- rhombohedral SrCaBr$_{2}$ (space group R-3m): DFT-HSE06 elastic constant C13 4.04 GPa, elastic constant C33 6.32 GPa, elastic constant C44 2.55 GPa, Poisson's ratio (Hill average) 0.268, longitudinal speed of sound in a polycrystal 2.118 km/s, transverse speed of sound in a polycrystal 1.193 km/s
- TiGeS2Se2 (space group C2/m), on the lattice of SiGeS2Se2: rVV10 density of states within about 0.2 eV of the Fermi level 0.273 states/eV per atom